First-principles data

Calculations on Mg5S4Te (space group #119) (ε_biax = +2.25% in the (001) plane) with HSE06 hybrid DFT (remark: without LO-TO splitting) yield an ω_max(Γ) of 374 cm-1.
Calculations on PtNb2 (space group #140) (+1.6% (001) biaxial strain, out-of-plane dimension fixed) with HSE06 hybrid DFT (remark: without LO-TO splitting) yield an ω_max(Γ) of 268 cm-1.